Simulation summary

formula; symmetry; system; functional; result
orthorhombic BaSrZr₂O₆; Imm2, orthorhombic; -; MACE-MPA-0 (machine-learned potential); formation energy from the elements -3.38 eV atom⁻¹
BaLaPt2Zn2; P-3m1; -; DFT (PBEsol); "theoretical density 9.424 g/cm3; average nearest-neighbour interatomic distance 2.796 angstrom; unit-cell edge length a 4.439 angstrom; unit cell dimension c 8.232 angstrom; Ba-site bond length averaged over the 12 nearest neighbours 3.459 angstrom"
orthorhombic ordered Cs₀.₅Rb₀.₅Te; Pmc2₁, orthorhombic; (001) biaxial strain, ε = -1%; LMBJ; calculated Eg^dir 1.625 eV
tetragonal BaCa₂MgO; P4/mmm, tetragonal; -; WC; bulk elastic modulus 40 GPa